With PW91, we obtain for cubic TiO2 in Fm-3m, no. 225 a calculated minimum direct energy gap of 1.867 eV. In experiments on TiO2 (anatase, I41/amd), the smallest direct gap is 3.5 eV.
Calculations on BiS2 in C2/m with TPSS yield a calculated minimum direct energy gap of 1.389 eV.
With HSE06@PBE, we obtain for rhombohedral CdZnSn2O6 in R3, no. 146 (under biaxial strain of -2.4% in the (0001) plane) a calculated minimum direct energy gap of 2.872 eV.
With RPBE, we obtain for orthorhombic BaPbZr2O6 in Pmm2, no. 25 a calculated minimum direct energy gap of 3.653 eV.
Calculations on tetragonal Hf2PtNiGe2 in P-4m2, no. 115 (under biaxial strain of +1% in the (001) plane) with r2SCAN0 yield a calculated minimum direct energy gap of 1.706 eV.
Calculations on rhombohedral K2TaNbO6 in R3m, no. 160 (-4.5% biaxial strain in (11-20), no Poisson relaxation) with r²SCAN yield a calculated minimum direct energy gap of 2.446 eV.
With HSE, we obtain for wurtzite SiGe (-1.5% strain applied along the [11-20] axis) a calculated minimum direct energy gap of 1.046 eV.
Calculations on Al6Sb5As in Pm (+3% uniaxial strain along [100], other dimensions held) with HSE06@PBE yield a calculated minimum direct energy gap of 1.206 eV.